Relaxed structures from a DFT study of the aqueous cleavage of the Si-O bond of Si(OSiH3)2(OH)-OSiH3 (a cluster model of SiO2) by HF with H3PO4; 3 further explicit waters, its parts already together

They can include metastable forms and fragments. Learned potentials proposed many of the starting structures.

An intermediate (1 F, 20 H, 11 O, 1 P and 4 Si atoms, singlet), relaxed in B3LYP-D4 in a continuum of water:
37
pbc="F F F"
O 1.182 0.386 1.335
Si 1.155 -1.179 0.689
O -0.473 -0.815 0.035
Si -1.912 -1.452 0.558
O 1.766 -1.386 -0.857
Si 1.194 -2.225 -2.169
O 0.514 -2.472 1.504
Si 1.058 -3.656 2.511
F 2.706 -1.454 1.366
O -0.017 2.404 0.427
P -0.084 2.421 -1.132
O -0.998 3.562 -1.581
O 1.294 2.73 -1.757
O -0.607 1.049 -1.616
O -2.661 2.507 1.624
O -3.327 3.572 -0.745
O 3.091 0.961 -1.614
H 2.008 0.618 1.787
H -2.965 -0.69 -0.159
H -2.102 -1.262 2.015
H -2.05 -2.885 0.212
H 0.393 -3.385 -1.715
H 0.367 -1.354 -3.033
H 2.372 -2.694 -2.935
H 1.6 -3.084 3.767
H -0.108 -4.514 2.831
H 2.101 -4.477 1.851
H -1.732 2.349 1.364
H 0.474 1.586 0.843
H -2.021 3.557 -1.248
H 2.034 1.996 -1.681
H -3.017 1.632 1.844
H 2.701 0.104 -1.326
H -3.895 2.982 -1.266
H -0.568 0.246 -0.932
H -3.229 3.141 0.149
H 3.759 1.181 -0.945

The reactants' complex (1 F, 20 H, 11 O, 1 P and 4 Si atoms, singlet), relaxed in B3LYP-D4 in a continuum of water:
37
pbc="F F F"
O 1.113 0.351 1.331
Si 0.218 -0.97 1.013
O 0.72 -2.17 1.963
Si 1.378 -3.678 2.122
O 0.336 -1.364 -0.548
Si -0.288 -1.964 -1.95
O -1.365 -0.647 1.328
Si -2.529 -1.201 2.394
F 3.814 -2.194 -0.406
O 0.035 2.447 0.15
P -1.013 2.236 -0.888
O -1.681 3.532 -1.441
O -0.49 1.497 -2.164
O -2.236 1.381 -0.361
O 2.073 1.138 -2.529
O -2.91 5.053 0.246
O 3.392 0.21 -0.253
H 2.68 0.319 0.417
H 0.545 -4.438 3.082
H 2.757 -3.547 2.641
H 1.387 -4.358 0.806
H -0.186 -3.443 -1.928
H -1.708 -1.565 -2.081
H 0.506 -1.427 -3.076
H -2.087 -0.942 3.783
H -3.762 -0.447 2.086
H -2.732 -2.652 2.184
H 2.148 0.455 -3.217
H 0.76 1.204 0.946
H -2.52 4.983 1.132
H 0.511 1.409 -2.275
H 2.512 1.921 -2.902
H 2.984 0.538 -1.088
H -2.167 4.116 -0.76
H -1.991 0.635 0.24
H -3.837 4.79 0.361
H 3.632 -1.208 -0.354
